| Formula | Space group | System | Functional | Remark | Result |
|---|---|---|---|---|---|
| 4H-SiC | - | Sb substituting for C, 4H, hexagonal C site, charge state +1 | HSE | from a small supercell, whose images affect the defect strongly | Sb self-force constant along the softest principal axis 28.9 eV/Å²; Sb self-force constant in the principal direction of intermediate stiffness 29.4 eV/Å²; on-site force constant of Sb along the stiffest direction 29.4 eV/Å² |
| diamond cubic Si | Fd-3m | Sb on Si's site, charge +1 | r²SCAN | - | isotropic on-site force constant of Sb 12.9 eV/Å² |